When InSb (F-43m) (shear plane (111), shear direction [11-2], remaining stresses zero) is calculated with r²SCAN, the d(In–Sb) of the most stretched bond at shear strain γ = 38.5% is 2.914 Å.